crystal & symmetry & case & theory & result \\
\hline
Y$_{2}$AlTeSeBr$_{3}$Cl$_{2}$ & C2 & - & Meep, on r2SCAN with the gap of HSE06 & wire-grid polarizer extinction ratio at 193 nm 52.3 dB; 193 nm transmittance as a wire-grid polarizer 28 % \\
K2PdO2 & Immm & gap: HSE06, wavelength: 193, period: 100, width: 30, height: 150 & Meep, on PBEsol with the gap of HSE06 & wire-grid polarizer extinction ratio at 193 nm 37.5 dB; 193 nm transmittance as a wire-grid polarizer 24 % \\
KBa$_{11}$Ru$_{3}$OsH$_{24}$O$_{3}$F & Pm & - & Meep, on r2SCAN with the gap of HSE06 & wire-grid polarizer extinction ratio at 193 nm 44.2 dB \\
Sr6ScGa(BO3)6 & R-3 & - & Meep, on r2SCAN with the gap of HSE06 & wire-grid polarizer extinction ratio at 193 nm -0.1 dB; 193 nm transmittance as a wire-grid polarizer 96 % \\
Sn$_{2}$Ta$_{2}$O$_{7}$ & P2$_{1}$ & - & Meep, on r2SCAN with the gap of HSE06 & wire-grid polarizer extinction ratio at 193 nm 35.2 dB; 193 nm transmittance as a wire-grid polarizer 20 % \\
GdYC$_{4}$ & Cmmm & - & Meep, on r2SCAN & wire-grid polarizer extinction ratio at 193 nm 21.6 dB; 193 nm transmittance as a wire-grid polarizer 36 % \\
NaGe3N4 & Pbca & - & Meep, on r2SCAN+rVV10 with the gap of HSE06 & wire-grid polarizer extinction ratio at 193 nm 34.0 dB; 193 nm transmittance as a wire-grid polarizer 23 % \\
Li$_{2}$Ba$_{6}$AgRe$_{3}$N$_{12}$ & P2$_{1}$/m & - & Meep, on r2SCAN with the gap of HSE06 & wire-grid polarizer extinction ratio at 193 nm 50.1 dB; 193 nm transmittance as a wire-grid polarizer 27 % \\
LiCuFeSnS$_{4}$ & I$\bar{4}$ & gap: HSE06, wavelength: 193, period: 100, width: 30, height: 150 & Meep, on r2SCAN+U with the gap of HSE06 & wire-grid polarizer extinction ratio at 193 nm 34.4 dB; 193 nm transmittance as a wire-grid polarizer 28 % \\
HgSbAs & R3m & - & Meep, on r2SCAN+rVV10 & wire-grid polarizer extinction ratio at 193 nm 9.8 dB; 193 nm transmittance as a wire-grid polarizer 27 % \\
hexagonal perovskite Ba$_{5}$Ta$_{4}$O$_{15}$ & - & - & Meep, on r2SCAN with the gap of HSE06 & wire-grid polarizer extinction ratio at 193 nm 22.4 dB; 193 nm transmittance as a wire-grid polarizer 25 % \\
Cd$_{2}$Sb$_{2}$O$_{4}$IBr & Pm & - & Meep, on r2SCAN+rVV10 with the gap of HSE06 & wire-grid polarizer extinction ratio at 193 nm 35.2 dB; 193 nm transmittance as a wire-grid polarizer 24 % \\